Calculations on the reaction [C4H4N]* + Hf(NMe2)4 → NMe2* + [C4H4N]Hf(NMe2)3 (Hf(NMe2)4 = tetrakis(dimethylamido)hafnium) at a full inhibitor layer of pyrrole (bound by pyrrole + OH* → C4H4N* + H2O; 3.3 per nm²) on a-HfO2 with a surface OH coverage of 6.7 per nm² (1.19 nm² cell, gas at 10 Pa) with transition-state theory on HSE06-D3(BJ)//r²SCAN+rVV10 (remark: not checked against measurements; from a constrained structure, not a true saddle; in the adsorbed product the ligand only bridges to the surface; one patch of a glass that a learned potential made; other bonds change too; the constraint may raise the top; with estimated vibrations) yield a log10 of net reaction events per site per second at 150 °C, disregarding competing reactions of -14.8, a log10 of net reaction events per site per second at 250 °C, disregarding competing reactions of -13.4 and a log10 of net reaction events per site per second at 350 °C, disregarding competing reactions of -12.5. Calculations on the reaction N-H* + Zr(NMe2)4 → N-Zr(NMe2)3* + HNMe2 (Zr(NMe2)4 = tetrakis(dimethylamido)zirconium) on a-Si3N4 with 4.3 NH2/nm² and 4.3 NH/nm² (1.16 nm² cell, gas at 10 Pa) with transition-state theory on ωB97M-V//r²SCAN+rVV10 (remark: r2SCAN+rVV10 missed its lab check on sticking probabilities; crowded by its periodic images; includes a surface proton's move; its edge-sharing tetrahedra may be unusually reactive; one patch of a glass that a learned potential made; the slab has a lower form) yield a log10 of net reaction events per site per second at 150 °C, disregarding competing reactions of 4.1, a log10 of net reaction events per site per second at 250 °C, disregarding competing reactions of 2.9, a log10 of net reaction events per site per second at 350 °C, disregarding competing reactions of 1.4 and a log10 of net reaction events per site per second at 450 °C, disregarding competing reactions of 0.4. Calculations on the reaction [C2H5O]* + Ru(EtCp)2 → EtCp* + [C2H5O]Ru(EtCp) (Ru(EtCp)2 = bis(ethylcyclopentadienyl)ruthenium) at a full inhibitor layer of ethanol (bound by EtOH + OH* → C2H5O* + H2O; 4.7 per nm²), less one molecule per cell, on a-Ta2O5 with a surface OH coverage of 4.7 per nm² (1.27 nm² cell, gas at 10 Pa) with transition-state theory on ωB97M-V//r²SCAN+rVV10 (remark: not checked against measurements; no saddle was found; one patch of a glass that a learned potential made; the products lie above the transition state; the slab has a lower form; with estimated vibrations) yield a log10 of net reaction events per site per second at 150 °C, disregarding competing reactions of -27.8, a log10 of net reaction events per site per second at 250 °C, disregarding competing reactions of -21.8 and a log10 of net reaction events per site per second at 350 °C, disregarding competing reactions of -17.8. With transition-state theory on r²SCAN+rVV10, we obtain for the reaction Ru(tmm)(CO)3 → Ru(tmm)(CO)2* + CO* (Ru(tmm)(CO)3 = tricarbonyl(trimethylenemethane)ruthenium) at a full inhibitor layer of pivalic acid (bound by tBuCOOH → C5H9O2* + ½ H2; 3.8 per nm²), less one molecule per cell, on bare ruthenium(0001) (1.57 nm² cell, gas at 10 Pa) (remark: not checked against measurements; from a constrained structure, not a true saddle; the inhibitors move aside, over an unknown barrier; the rate leaves out the wait in a deeper state, so may be far too fast; the top may be a constrained point on the way into the layer; with estimated vibrations) a log10 of net reaction events per site per second at 150 °C, disregarding competing reactions of -3.1, a log10 of net reaction events per site per second at 250 °C, disregarding competing reactions of -2.8 and a log10 of net reaction events per site per second at 350 °C, disregarding competing reactions of -2.6. Calculations on the reaction BCl3 → BCl2* + Cl* on clean Si0.5Ge0.5(100)-p(2×2) with buckled dimers (1.22 nm² cell, gas at 10 Pa) with transition-state theory on optB88-vdW//r²SCAN+rVV10 (remark: r2SCAN+rVV10 missed its lab check on sticking probabilities; no saddle was found; one random arrangement of the alloy; the product can fall back, so it assumes a further step that takes 1 s) yield a log10 of net reaction events per site per second at 150 °C, disregarding competing reactions of 4.4, a log10 of net reaction events per site per second at 250 °C, disregarding competing reactions of 3.9, a log10 of net reaction events per site per second at 350 °C, disregarding competing reactions of 1.6 and a log10 of net reaction events per site per second at 450 °C, disregarding competing reactions of -0.2. Calculations on the reaction O-[C4H12NSi]* + RuCp2 → O-Ru(C5H5)* + [C4H12NSi]C5H5 (RuCp2 = bis(cyclopentadienyl)ruthenium) at a full inhibitor layer of bis(dimethylamino)dimethylsilane (bound by SiMe2(NMe2)2 + H* → SiC4H12N* + C2H7N; 2.1 per nm²), less one molecule per cell, on amorphous SiO2 with 4.1 OH per nm² (1.45 nm² cell, gas at 10 Pa) with transition-state theory on r²SCAN+rVV10 (remark: not checked against measurements; a higher saddle may lie on the way; from a constrained structure, not a true saddle; one patch of a glass that a learned potential made; the reference layer relaxed to a lower form; the slab has a lower form; with estimated vibrations) yield a log10 of net reaction events per site per second at 150 °C, disregarding competing reactions of -36.9, a log10 of net reaction events per site per second at 250 °C, disregarding competing reactions of -30.0 and a log10 of net reaction events per site per second at 350 °C, disregarding competing reactions of -25.3. With transition-state theory on optB88-vdW//r²SCAN+rVV10, we obtain for the reaction APTES → C9H22NO3Si* + H* (by N-H scission; APTES = (3-aminopropyl)triethoxysilane) on amorphous Al2O3 with 7.2 OH per nm² (1.11 nm² cell, gas at 10 Pa) (remark: r2SCAN+rVV10 missed its lab check on sticking probabilities; crowded by its periodic images; one patch of a glass that a learned potential made; the product can fall back, so it assumes a further step that takes 1 s; the slab has a lower form; with estimated vibrations) a log10 of net reaction events per site per second at 150 °C, disregarding competing reactions of -14.5, a log10 of net reaction events per site per second at 250 °C, disregarding competing reactions of -12.0, a log10 of net reaction events per site per second at 350 °C, disregarding competing reactions of -10.2 and a log10 of net reaction events per site per second at 450 °C, disregarding competing reactions of -9.8. With transition-state theory on ωB97M-V//r²SCAN+rVV10, we obtain for the reaction HfCp2Cl2 → Hf(C5H5)2Cl* + Cl* (HfCp2Cl2 = dichlorobis(cyclopentadienyl)hafnium) on a-TiO2 with a surface OH coverage of 4.1 per nm² (1.46 nm² cell, gas at 10 Pa) (remark: r2SCAN+rVV10 missed its lab check on sticking probabilities; one patch of a glass that a learned potential made; the product can fall back, so it assumes a further step that takes 1 s) a log10 of net reaction events per site per second at 150 °C, disregarding competing reactions of 0.1, a log10 of net reaction events per site per second at 250 °C, disregarding competing reactions of -1.4, a log10 of net reaction events per site per second at 350 °C, disregarding competing reactions of -3.6 and a log10 of net reaction events per site per second at 450 °C, disregarding competing reactions of -5.1. Calculations on the reaction HfCp(NMe2)3 → Hf(C5H5)(NMe2)2* + NMe2* (with further changes of bonds; HfCp(NMe2)3 = (cyclopentadienyl)tris(dimethylamido)hafnium) on Cu2O(100) with 5.6 bridging OH/nm² (model of native copper oxide) (1.43 nm² cell, gas at 10 Pa) with transition-state theory on HSE06-D3(BJ)//r²SCAN+rVV10 (remark: r2SCAN+rVV10 missed its lab check on sticking probabilities; a lower path may exist; other bonds change too; the product can fall back, so it assumes a further step that takes 1 s; with estimated vibrations) yield a log10 of net reaction events per site per second at 150 °C, disregarding competing reactions of 2.2, a log10 of net reaction events per site per second at 250 °C, disregarding competing reactions of 1.0, a log10 of net reaction events per site per second at 350 °C, disregarding competing reactions of -0.4 and a log10 of net reaction events per site per second at 450 °C, disregarding competing reactions of -2.7. Calculations on the reaction O-H* + HfCp(OMe)3 → O-Hf(C5H5)(OMe)2* + MeOH (HfCp(OMe)3 = (cyclopentadienyl)trimethoxohafnium) on amorphous WO3 with 4.1 OH per nm² (a model of tungsten's native oxide) (1.46 nm² cell, gas at 10 Pa) with transition-state theory on ωB97M-V//r²SCAN+rVV10 (remark: r2SCAN+rVV10 missed its lab check on sticking probabilities; a structure isn't fully relaxed; an upper limit; no saddle was found; one patch of a glass that a learned potential made; the adsorbed molecule has a nearly broken bond) yield a log10 of net reaction events per site per second at 150 °C, disregarding competing reactions of 4.1, a log10 of net reaction events per site per second at 250 °C, disregarding competing reactions of 4.1, a log10 of net reaction events per site per second at 350 °C, disregarding competing reactions of 4.1 and a log10 of net reaction events per site per second at 450 °C, disregarding competing reactions of 4.0. Calculations on the reaction [C6H5N]H* + RuO4 → [C6H5N]ORuO2(OH)* at a full inhibitor layer of aniline (bound by aniline → C6H6N* + ½ H2; 5.4 per nm²) on bare copper(111) (1.48 nm² cell, gas at 10 Pa) with transition-state theory on rev-vdW-DF2//r²SCAN+rVV10 (remark: not checked against measurements; with estimated vibrations) yield a log10 of net reaction events per site per second at 150 °C, disregarding competing reactions of -1.6, a log10 of net reaction events per site per second at 250 °C, disregarding competing reactions of -1.6 and a log10 of net reaction events per site per second at 350 °C, disregarding competing reactions of -3.1. With transition-state theory on rev-vdW-DF2//r²SCAN+rVV10, we obtain for the reaction Et2S → C2H5S* + C2H5* (Et2S = diethyl sulfide) on bare TiN(100) (1.16 nm² cell, gas at 10 Pa) (remark: this method missed its lab check on sticking probabilities; the product can fall back, so it assumes a further step that takes 1 s) a log10 of net reaction events per site per second at 150 °C, disregarding competing reactions of -1.0, a log10 of net reaction events per site per second at 250 °C, disregarding competing reactions of -0.8, a log10 of net reaction events per site per second at 350 °C, disregarding competing reactions of -2.4 and a log10 of net reaction events per site per second at 450 °C, disregarding competing reactions of -3.7. With transition-state theory on ωB97M-V//r²SCAN+rVV10, we obtain for the reaction Ru(tmm)(CO)3 → Ru(tmm)(CO)2* + CO (Ru(tmm)(CO)3 = tricarbonyl(trimethylenemethane)ruthenium) at a full inhibitor layer of trimethoxy(propyl)silane (bound by Si(nPr)(OMe)3 + H* → SiC5H13O2* + CH4O; 2.3 per nm²) on hydroxylated monoclinic ZrO2(-111), with 4.5 bridging OH per nm² (1.33 nm² cell, gas at 10 Pa) (remark: not checked against measurements; from a constrained structure, not a true saddle; the final products' energy is unknown; with estimated vibrations) a log10 of net reaction events per site per second at 150 °C, disregarding competing reactions of -60.7, a log10 of net reaction events per site per second at 250 °C, disregarding competing reactions of -49.3 and a log10 of net reaction events per site per second at 350 °C, disregarding competing reactions of -41.5. Calculations on the reaction [C5H4N]* + Ru(EtCp)2 → EtCp* + [C5H4N]Ru(EtCp)* (Ru(EtCp)2 = bis(ethylcyclopentadienyl)ruthenium) at a full inhibitor layer of pyridine (bound by pyridine → C5H4N* + ½ H2; 4.7 per nm²), less one molecule per cell, on bare tungsten(110) (1.48 nm² cell, gas at 10 Pa) with transition-state theory on rev-vdW-DF2//r²SCAN+rVV10 (remark: not checked against measurements; from a constrained structure, not a true saddle; the final products' energy is unknown; with estimated vibrations) yield a log10 of net reaction events per site per second at 150 °C, disregarding competing reactions of -30.3, a log10 of net reaction events per site per second at 250 °C, disregarding competing reactions of -24.9 and a log10 of net reaction events per site per second at 350 °C, disregarding competing reactions of -21.1. With transition-state theory on r²SCAN+rVV10, we obtain for the reaction Si-H* + HfI4 → Si-I* + HfHI3 on H-terminated Si(100)-(2×1), one H per surface dimer atom (1.18 nm² cell, gas at 10 Pa) (remark: this method missed its lab check on sticking probabilities) a log10 of net reaction events per site per second at 150 °C, disregarding competing reactions of -8.9, a log10 of net reaction events per site per second at 250 °C, disregarding competing reactions of -7.5, a log10 of net reaction events per site per second at 350 °C, disregarding competing reactions of -6.6 and a log10 of net reaction events per site per second at 450 °C, disregarding competing reactions of -5.8. With transition-state theory on optB88-vdW//r²SCAN+rVV10, we obtain for the reaction [C2H3O2]* + HfCl4 → Cl* + [C2H3O2]HfCl3* at a full inhibitor layer of acetic acid (bound by AcOH + OH* → C2H3O2* + H2O; 4.1 per nm²), less one molecule per cell, on a-MoO3 surface (4.1 OH nm⁻²) representing the native oxide of molybdenum (1.46 nm² cell, gas at 10 Pa) (remark: not checked against measurements; a structure isn't fully relaxed; one patch of a glass that a learned potential made; other bonds change too; the product can fall back, so it assumes a further step that takes 1 s; the reference layer relaxed to a lower form; with estimated vibrations) a log10 of net reaction events per site per second at 150 °C, disregarding competing reactions of 2.0, a log10 of net reaction events per site per second at 250 °C, disregarding competing reactions of -1.1 and a log10 of net reaction events per site per second at 350 °C, disregarding competing reactions of -3.1.